{"formula": "Ta3W2Mo4", "sg": "I4/mmm", "xc": "r2SCAN+rVV10", "G-modulus [GPa]": 114, "modulus of elasticity [GPa]": 299}
{"formula": "orthorhombic Ti2CaO4", "sg": "Cmcm, orthorhombic", "xc": "r2SCAN+rVV10", "G-modulus [GPa]": 101, "modulus of elasticity [GPa]": 261}
{"formula": "hexagonal Mo2Cs3O7Br", "sg": "P6_3/mmc, hexagonal", "xc": "r²SCAN", "G-modulus [GPa]": 11, "modulus of elasticity [GPa]": 29}
{"formula": "tetragonal AlCd2CuSe4", "sg": "I-4, tetragonal", "xc": "r²SCAN", "G-modulus [GPa]": 22, "modulus of elasticity [GPa]": 58}
{"formula": "rhombohedral Ag3Rb3As2", "sg": "R-3m, rhombohedral", "xc": "r2SCAN+rVV10", "G-modulus [GPa]": 11, "modulus of elasticity [GPa]": 30}
{"formula": "orthorhombic PtNbGe", "sg": "Pnma, orthorhombic", "xc": "r²SCAN", "G-modulus [GPa]": 57, "modulus of elasticity [GPa]": 157}
{"formula": "orthorhombic MnW2VB4", "sg": "Imm2, orthorhombic", "xc": "r²SCAN", "G-modulus [GPa]": 217, "modulus of elasticity [GPa]": 525}
{"formula": "alpha-CoSO4", "xc": "r2SCAN+U", "G-modulus [GPa]": 44, "modulus of elasticity [GPa]": 111}
{"formula": "HT-TiPtGe", "sg": "Pnma", "xc": "r²SCAN", "G-modulus [GPa]": 80, "modulus of elasticity [GPa]": 210}
{"formula": "chalcopyrite ZnSiSb2", "xc": "r2SCAN+rVV10", "G-modulus [GPa]": 35, "modulus of elasticity [GPa]": 88}
{"formula": "tetragonal Sn2SrBa2O7", "sg": "I4/mmm, tetragonal", "xc": "r²SCAN", "G-modulus [GPa]": 69, "modulus of elasticity [GPa]": 176}
{"formula": "Sc2ZrN3", "sg": "Immm", "xc": "r²SCAN", "G-modulus [GPa]": 176, "modulus of elasticity [GPa]": 421}
{"formula": "orthorhombic NiNdGe2", "sg": "Cmcm, orthorhombic", "xc": "r²SCAN", "G-modulus [GPa]": 55, "modulus of elasticity [GPa]": 140}
{"formula": "Y2ScTe4", "sg": "C2/m", "xc": "GGA-PBEsol", "G-modulus [GPa]": 25, "modulus of elasticity [GPa]": 62}
{"formula": "NiOsO4", "sg": "Cmmm", "xc": "r²SCAN", "G-modulus [GPa]": 98, "modulus of elasticity [GPa]": 252}
{"formula": "monoclinic MnLaCaSbO6", "sg": "Pc, monoclinic", "xc": "r²SCAN", "G-modulus [GPa]": 64, "modulus of elasticity [GPa]": 167}
{"formula": "cubic IrSr2", "sg": "Fm-3m, cubic", "xc": "r²SCAN", "G-modulus [GPa]": 17, "modulus of elasticity [GPa]": 45}
{"formula": "rhombohedral Hf5Al2N3", "sg": "R-3m, rhombohedral", "xc": "r²SCAN", "G-modulus [GPa]": 131, "modulus of elasticity [GPa]": 317}
{"formula": "Y3Pd2In3", "sg": "P-62m", "xc": "r²SCAN", "G-modulus [GPa]": 34, "modulus of elasticity [GPa]": 90}
{"formula": "tetragonal TiCrLiO4", "sg": "P4_322, tetragonal", "xc": "r2SCAN+U", "G-modulus [GPa]": 77, "modulus of elasticity [GPa]": 195}
{"formula": "tetragonal PbTeO3", "sg": "P4_1, tetragonal", "xc": "r²SCAN", "G-modulus [GPa]": 21, "modulus of elasticity [GPa]": 53}
{"formula": "monoclinic PbRbAsO4", "sg": "P2_1/m, monoclinic", "xc": "r2SCAN+rVV10", "G-modulus [GPa]": 10, "modulus of elasticity [GPa]": 25}
{"formula": "monoclinic RuGe2", "sg": "C2/m, monoclinic", "xc": "r²SCAN", "G-modulus [GPa]": 103, "modulus of elasticity [GPa]": 253}
{"formula": "MgCu4Sn-type Ni4MgY", "xc": "r²SCAN", "G-modulus [GPa]": 63, "modulus of elasticity [GPa]": 163}
{"formula": "tetragonal CrGeSbO6", "sg": "P4_2nm, tetragonal", "xc": "r2SCAN+U", "G-modulus [GPa]": 128, "modulus of elasticity [GPa]": 324}
{"formula": "cubic Lu2Pb2O7", "sg": "Fd-3m, cubic", "xc": "r²SCAN", "G-modulus [GPa]": 81, "modulus of elasticity [GPa]": 208}
{"formula": "rock-salt NaBr", "sg": "Fm-3m", "xc": "r2SCAN+rVV10", "G-modulus [GPa]": 15, "modulus of elasticity [GPa]": 36, "observed": "shear modulus = 11.91 GPa (rock salt, 298 K, Hill average of single-crystal elastic constants, ultrasonic pulse), Young's modulus = 29 GPa"}
{"formula": "cubic Fe4CaSb12", "sg": "Im-3, cubic", "xc": "r²SCAN", "G-modulus [GPa]": 55, "modulus of elasticity [GPa]": 132}
{"formula": "rhombohedral MnCaO3", "sg": "R-3, rhombohedral", "xc": "r2SCAN+U", "G-modulus [GPa]": 66, "modulus of elasticity [GPa]": 173}
{"formula": "tetragonal ReNaF6", "sg": "P4_2/mcm, tetragonal", "xc": "r²SCAN", "G-modulus [GPa]": 7, "modulus of elasticity [GPa]": 19}
{"formula": "orthorhombic InMg2BiN4", "sg": "Pmn2_1, orthorhombic", "xc": "r²SCAN", "G-modulus [GPa]": 57, "modulus of elasticity [GPa]": 147}
{"formula": "tetragonal BeCuPd2", "sg": "P4/mmm, tetragonal", "xc": "r²SCAN", "G-modulus [GPa]": 63, "modulus of elasticity [GPa]": 169}